Simulation summary

compound	space group	case	theory	result	experiment
CH	P6₃/mmc	-	r²SCAN+rVV10	magnetic moment 0.00 μB/atom	-
intermetallic MgCo₂	Fd3̄m	-	r2SCAN meta-GGA	crystallographic density Dx 5.97 g/cc; cohesive energy 3.69 eV atom⁻¹; DOS(EF) 0.67 per eV per atom	-
intermetallic MgRhBi	Ima2	-	r²SCAN+rVV10	crystallographic density Dx 9.32 g/cc; formation energy ΔEcp relative to the most competing phases 42 meV atom⁻¹; cohesive energy 3.72 eV atom⁻¹; DOS(EF) 0.42 per eV per atom	-
zinc gallium aluminum oxide (ZnGaAlO₄)	Imma	-	r2SCAN meta-GGA	crystallographic density Dx 5.42 g/cc; formation energy ΔEcp relative to the most competing phases 8 meV atom⁻¹; cohesive energy 5.18 eV atom⁻¹	-
RbMgAsO₄	P2₁/m	-	HSE06, with r²SCAN's spin-orbit correction	computed photodiode band gap 5.54 eV	-
strontium calcium magnesium telluride (Sr₅Ca₄MgTe₁₀)	P2/m	-	r2SCAN meta-GGA	magnetic moment 0.00 μB/atom	-
cubic germanium(II) telluride	-	-	HSE06 hybrid DFT	formation energy per atom -0.03 eV atom⁻¹	GeTe (R3m): formation enthalpy -7.8 kcal/mol, or -0.169 eV/atom (298 K)
K₅CuO₂(O₂)	Cc	-	r²SCAN+U	cell volume per atom 19.4 Å³ per atom	-
rock-salt magnesium selenide	-	temperature: 300, grain: 20	r2SCAN meta-GGA	c-axis phonon thermal conductivity κph at room temperature (Boltzmann transport equation, r²SCAN meta-GGA) 10.80 W m-1 K-1	-
Mg2PtHg	Fm-3m	-	r2SCAN meta-GGA	formation energy per atom -0.55 eV atom⁻¹	-
intermetallic Ba₂AgBi	Fm3̄m	-	r2SCAN meta-GGA	shear modulus 17 GPa; Young's modulus 43 GPa	-
Be₂SeS	I4̄2d	-	HSE06 hybrid DFT	magnetic moment 0.00 μB/atom	-